DFT (PBEsol) gives Ba2LaNbO6 in C2/m (+2% biaxial strain in the (001) plane) a d_max from Ba to its first coordination shell of 2.851 Å and a strain perpendicular to the (001) plane of -1.977 %. GFN1-xTB (tight binding) predicts that monoclinic SnGeSi4N8 in Pm (-3% biaxial strain parallel to (001)) (remark: doubtful) has an electron effective mass of 1.63 m₀. optB86b-vdW predicts that AlNbO4 in P-4m2 (at 5 GPa) (remark: doubtful) has a direction-averaged hole mass mh (harmonic mean) of 1.066 m₀. DFT (PBEsol) gives rhombohedral PdAu2In3 in R3m (under 8 GPa pressure) a D(E) averaged from about 0.2 eV below to about 0.2 eV above EF of 0.365 states/eV per atom.